DFT results

According to HSE, Ti substituting for Zr neighboring a Zr vacancy in monoclinic ZrO2 (remark: the host may rearrange around Ti_Zr–v_Zr(0); Ti_Zr–v_Zr can rearrange into a lower defect) has a metastable transition level above valence band (0/-1) of 1.98 eV and a metastable transition level below conduction band (0/-1) of 3.22 eV.
According to r²SCAN, N substituting for O neighboring an In vacancy in monoclinic InGaZnO4 (space group P2/m) (an ordered alloy) has a metastable transition level above valence band (0/-1) of 1.77 eV, a metastable transition level above valence band (-1/-2) of 1.53 eV and a metastable transition level above valence band (-2/-3) of 1.27 eV.
According to r²SCAN, Al substituting for Hf neighboring a H interstitial in ferroelectric orthorhombic HfO2 has a metastable transition level above valence band (0/-1) of 4.84 eV and a metastable transition level above valence band (-1/-2) of 2.44 eV.
At the HSE level, an O vacancy neighboring a H interstitial in tetragonal HfSiO4 (space group I41/amd) (remark: the atom fills the vacancy) shows a metastable transition level above valence band (+2/+1) of 0.22 eV, a metastable transition level below conduction band (+2/+1) of 7.02 eV, a metastable transition level above valence band (+1/0) of 5.98 eV and a metastable transition level below conduction band (+1/0) of 1.26 eV.